DFT results

Compound, Space group, System, Functional, Result
KIrO2, P-3m1, -, SevenNet-0 (machine-learned potential), lowest optical phonon at the zone centre (negative if imaginary) 52.48 cm⁻¹
CaInSn, P63/mmc, -, GGA-PBEsol, lowest optical phonon at the zone centre (negative if imaginary) -31.71 cm⁻¹
In5AlP3Sb3, P3m1, -, SevenNet-0 (machine-learned potential), lowest optical phonon at the zone centre (negative if imaginary) 19.01 cm⁻¹
tin disulfide, -, "nanosheet, under an in-plane biaxial strain of -1.2%", GGA-PBEsol, lowest optical phonon at the zone centre (negative if imaginary) 194.1 cm⁻¹
AgCu7, Fm-3m, -, GGA-PBEsol, lowest optical phonon at the zone centre (negative if imaginary) 94.65 cm⁻¹
Y6In2O, Fm-3m, -, MACE-MPA-0 (machine-learned potential), lowest optical phonon at the zone centre (negative if imaginary) 49.44 cm⁻¹
Pd2CuSn, Fm-3m, with the lattice vectors of Ni2CuSn, SevenNet-0 (machine-learned potential), lowest optical phonon at the zone centre (negative if imaginary) 168.4 cm⁻¹
C18H4Cl4As4S4, P-1, -, r2SCAN+D3(BJ), lowest optical phonon at the zone centre (negative if imaginary) 29.68 cm⁻¹
CsScH2P2O8, P21/c, -, r²SCAN, lowest optical phonon at the zone centre (negative if imaginary) 36.57 cm⁻¹; mean electronic relative permittivity 2.720; long-wavelength refractive index (mean over directions) 1.649
Au7Ni3, C2/m, -, MACE-MPA-0 (machine-learned potential), lowest optical phonon at the zone centre (negative if imaginary) 40.54 cm⁻¹
HfPd2In, P4/mmm, -0.8% (001) biaxial strain, MACE-MPA-0 (machine-learned potential), lowest optical phonon at the zone centre (negative if imaginary) 72.18 cm⁻¹
AlCuF6, R-3, -, SevenNet-l3i5 (machine-learned potential), lowest optical phonon at the zone centre (negative if imaginary) 131.5 cm⁻¹
SrMgHg2In2, P-3m1, -, PET-OMat-S (machine-learned potential), lowest optical phonon at the zone centre (negative if imaginary) 28.81 cm⁻¹
Sr4Hg3Ga, Pmm2, -, GGA-PBEsol, lowest optical phonon at the zone centre (negative if imaginary) 27.12 cm⁻¹
Cu2HgSiTe3S, Pc, -, PET-MAD-S 1.6+D3(BJ) (machine-learned potential), lowest optical phonon at the zone centre (negative if imaginary) 25.30 cm⁻¹
Ba2YNbO6, Fm-3m, +1.6% biaxial strain in the (001) plane, PET-OMAD-S (machine-learned potential), lowest optical phonon at the zone centre (negative if imaginary) -89.98 cm⁻¹